Calculated properties

We ran GGA-PBEsol on Mn substituting for Ir in NiAs-type IrSn in P63/mmc (8.33% Mn) and found that its DOS within ~0.4 eV of EF is 0.501 states/eV per atom, its spin polarisation in the vicinity of the Fermi level is -12.14 %, its total spin magnetic moment of the cell is 3.162 μ_B and its maximum spin magnetic moment on a single atom is 3.275 μ_B.
We ran GGA-PBEsol on a substitutional Mn impurity at the Ti site (Mn(Ti)) in GaTi2N MAX phase (1 in 16) and found that its DOS within ~0.4 eV of EF is 0.467 states/eV per atom, its spin polarisation in the vicinity of the Fermi level is 4.04 %, its total spin magnetic moment of the cell is 2.422 μ_B and its maximum spin magnetic moment on a single atom is 2.219 μ_B.
We ran WC on Pd3Ag8 in C2/m and found that its DOS within ~0.4 eV of EF is 0.274 states/eV per atom.
We ran r²SCAN on ordered Ta0.5Nb1.5Ru in Amm2 (remark: doubtful: the average over energy may be far from the value at the Fermi level itself, and can even change the other way) and found that its DOS within ~0.4 eV of EF is 0.821 states/eV per atom.
When Br substituting for Se (next to 3 Cr and 1 Mn) in AgCr4MnSe8 in I-4m2 (1 in 16) is calculated with r²SCAN, the DOS within ~0.4 eV of EF is 0.195 states/eV per atom, the spin polarisation in the vicinity of the Fermi level is 75.87 %, the total spin magnetic moment of the cell is 33 μ_B and the maximum spin magnetic moment on a single atom is 4.376 μ_B.
When neutral antisite Sc on the Bi sublattice (Sc(Bi)) in Bi3Ga3Sc10 in P-62m (32-atom cell) is calculated with r2SCAN+SOC, the DOS within ~0.4 eV of EF is 0.826 states/eV per atom.
We ran HSE on Zr7C2N5 in C2/m and found that its DOS within ~0.4 eV of EF is 0.231 states/eV per atom.
We ran HSE on Pb2AgCu3Te6 in P1 and found that its DOS within ~0.4 eV of EF is 0.317 states/eV per atom.
When L12 Fe3Pt in Pm-3m is calculated with PBEsol+SOC, the DOS within ~0.4 eV of EF is 1.255 states/eV per atom, the maximum spin magnetic moment on a single atom is 2.556 μ_B and the largest magnitude of the atomic orbital moment μL is 0.079 μ_B. As measured, it has an ordered moment of 2.7 μB (Cu3Au type, for Fe, 4.2 K, atomically ordered).
We ran rVV10 on 1T-tantalum disulfide and found that its DOS within ~0.4 eV of EF is 0.491 states/eV per atom.
When ordered Hf0.5Ti3.5Mo3 in Pm is calculated with r²SCAN, the DOS within ~0.4 eV of EF is 1.363 states/eV per atom and the energy of mixing ΔE_mix (reference states: Ti4Mo3 and Hf4Mo3, both in space group R-3m) is 2.400 meV/atom.
When a substitutional S impurity at the Te site (S(Te)) (8-fold site) in Ni6GeTe2 in I4mm (1 in 8) is calculated with r2SCAN+SOC, the DOS within ~0.4 eV of EF is 0.628 states/eV per atom.
We ran optB88-vdW on IrGe4 in P3_121 and found that its DOS within ~0.4 eV of EF is 0.240 states/eV per atom.
When Cu2ScO4 in C2/c is calculated with r2SCAN+D3(BJ)-ATM (remark: doubtful: the cells may differ in a second way, such as a distortion that only some of them made, so their differences needn't come from the stated change), the DOS within ~0.4 eV of EF is 0.254 states/eV per atom.
When W3Ta3S6SbTe5 in Cm (middle pair) is calculated with r2SCAN+D3(BJ), the DOS within ~0.4 eV of EF is 0.316 states/eV per atom.
We ran optB88-vdW on neutral antisite Ni on the Ga sublattice (Ni(Ga)) (4-fold site) in Ga2NiPtSr in P4/nmm (30-atom cell) and found that its DOS within ~0.4 eV of EF is 0.554 states/eV per atom.